| crystal | theory | remark | valence band discontinuity ΔEv (positive if higher in RbPrSe2) [eV] | conduction band discontinuity ΔEc (positive if higher in RbPrSe2) [eV] |
|---|---|---|---|---|
| R-3m RbPrSe2(10-11) on Fd-3m Si(111), fit 3 | r2SCAN+rVV10 with HSE06 band edges | 4f levels left out | -1.64 | -0.237 |